Calculated properties

We ran SOGGA on AlInGa₁₀P₈As₄ [Cm, No. 8] (remark: doubtful: it includes the strain energy of another functional's geometry) and found that its E_f is -0.3 eV per atom. When the neutral Mg vacancy (V_Mg) in CaMg₂Co₉ [R3̄m, No. 166] (periodic cell with 36 atoms) is calculated with PBEsol, the mean density of states in a window of roughly ±0.4 eV centred on EF is 1.208 states/eV per atom, the degree of spin polarisation around EF is -66.91 %, the net spin magnetic moment per cell is 40.97 μB and the highest spin magnetic moment among all atomic sites is 1.695 μB. We ran r²SCAN on TiAu₁₂Ag₃ [P4/mmm, No. 123] and found that its length of lattice vector a is 4.123 Å and its lattice parameter c is 16.39 Å. We ran PBEsol on HfTiNbN₃ [P3m1, No. 156] (remark: without LO-TO splitting) and found that its maximum zone-center phonon frequency (no LO-TO splitting) is 570 cm⁻¹. When Mo₄ReS₉Te [Cm, No. 8] is calculated with r²SCAN, the mean density of states in a window of roughly ±0.4 eV centred on EF is 0.401 states/eV per atom, the degree of spin polarisation around EF is 7.24 % and the highest spin magnetic moment among all atomic sites is 0.402 μB. We ran LDA on In₃Te (0 0 1) [Pnma, No. 62] (16.1 Å thick film) (remark: doubtful) and found that its mean density of states in a window of roughly ±0.2 eV centred on EF is 0.361 states/eV per atom. We ran r2SCAN+D3(BJ)-ATM on the (100) surface of MgZn2SSe2 [Imm2] (9.9 Å film) and found that its surface energy γ is 0.6 J/m^2. When Sb substituting for Ta in LaTa4O12 [Im-3m] (1 in 8) is calculated with r²SCAN, the length of lattice vector a is 7.871 Å, the doped-site bond distance d_avg, averaged over the 6 nearest neighbours is 1.969 Å and the change in cell volume per atom is -0.345 %. We ran HSE06 on IrNi₅ [P6̄2m, No. 189] (remark: doubtful: it includes the strain energy of another functional's geometry) and found that its E_f is 0.0 eV per atom. When Ni₆GaAl₅ [Cmmm, No. 65] is calculated with r²SCAN, the volume is 12 Å³ per atom. When Pb₅SSe₂Te₂ (0 1 0) [I4mm, No. 107] (9.3 Å thick film) is calculated with PET-OMat-S (machine-learned potential), the surface energy γ is 0.2 J/m^2. When a (110)-oriented film of PtPdCu₂ (≈8 Å thick, Cu → Mg substitution at the outermost Cu sites) is calculated with r²SCAN, the WF is 4.2 eV.